Calculated properties

Calculations on the Hf2 N3 Y1 (10-12) surface (space group P-3m1) with r²SCAN yield a surface energy σ of 1.5 J/m2.
With r²SCAN, we obtain for the (11-22) surface of Fe3Al2Ge (space group P63/mmc) a surface energy σ of 1.7 J/m2.
With r²SCAN, we obtain for the F6 Ga1 K2 Li1 (111) surface (space group Fm-3m) (remark: may be polar) a surface energy σ of 1.0 J/m2.
Calculations on the N1 Sr3 Tl1 (11-20) surface (space group P63/mmc) with r²SCAN+rVV10 yield a surface energy σ of 0.7 J/m2.
Calculations on the Cl1 F2 O1 P1 (210) surface (space group Pnma) with r²SCAN+rVV10 yield a surface energy σ of 0.1 J/m2.
With r²SCAN+rVV10, we obtain for the Ge1 N3 Sc4 (10-11) surface (space group P63/mmc) a surface energy σ of 1.9 J/m2.
With r²SCAN, we obtain for the Ni2 O15 Ta8 (100) surface (space group C2/c) (remark: perhaps lowered by a distortion) a surface energy σ of 1.2 J/m2.
Calculations on the Ge3 Ir2 (10-14) surface (space group R-3c) with r²SCAN yield a surface energy σ of 1.1 J/m2.
Calculations on the Ge1 La3 (130) surface (space group P42/n) with PBEsol yield a surface energy σ of 0.9 J/m2.
With r²SCAN, we obtain for the Ca1 Mn1 O4 Sr1 (001) surface (space group I4mm) a surface energy σ of 0.8 J/m2.
Calculations on the ordered BeTe0.5Se0.5 (102) surface (space group I-42d) with r²SCAN yield a surface energy σ of 0.5 J/m2.
With r²SCAN, we obtain for the (10-10) surface of Co2CuGe2 (space group P3m1) a surface energy σ of 1.4 J/m2.
With r²SCAN, we obtain for the In1 Rh2 Si1 (011) surface (space group Pnma) a surface energy σ of 1.1 J/m2.
Calculations on the (211) surface of Sr5Cu2O8 (space group I4/mmm) with r²SCAN yield a surface energy σ of 1.1 J/m2.
Calculations on the (10-17) surface of Sr3Sc4O9 (space group R3) with r²SCAN yield a surface energy σ of 1.2 J/m2.
Calculations on the Ba1 F6 Mn2 (10-11) surface (space group P-31m) with r²SCAN+U yield a surface energy σ of 0.4 J/m2.
With r²SCAN, we obtain for the alpha-KAlH4 (001) surface a surface energy σ of 0.1 J/m2.
Calculations on the Ga1 Ni2 (0001) surface (space group P63/mmc) (spin-restricted) with r²SCAN (remark: perhaps lowered by a distortion) yield a surface energy σ of 1.8 J/m2.
Calculations on the (103) surface of Sr2TeF2 (space group I4/mmm) with r²SCAN yield a surface energy σ of 0.5 J/m2.
Calculations on the Cu8 Ga1 (110) surface (space group I4/mmm) with r²SCAN yield a surface energy σ of 1.6 J/m2.
Calculations on the Au7 Pd5 (40-1) surface (space group C2/m) with r²SCAN (remark: perhaps lowered by a distortion) yield a surface energy σ of 1.2 J/m2.
Calculations on the ordered Hf0.5Ti2.5N2 (11-2) surface (space group C2/m) with r²SCAN yield a surface energy σ of 1.7 J/m2.
With r²SCAN, we obtain for the Al2 Au7 Zn1 (101) surface (space group I4/mmm) a surface energy σ of 0.8 J/m2.
Calculations on the Co2 Re1 (210) surface (space group Fd-3m) with r²SCAN yield a surface energy σ of 3.1 J/m2.